{"formula": "interstitial C at the Σ27 35.4° asymmetric GB (1 -4 1)/(-11 -4 5) in fcc Ir", "case": "site ranked 134 of 148 by stability with a machine-learned interatomic potential (1 = most stable), 1.06 solute atoms/nm²", "xc": "r²SCAN", "remark": "not checked against measurements", "segregation energy, E_seg = E(segregated) − E(most stable site in bulk Ir) [eV]": 0.21}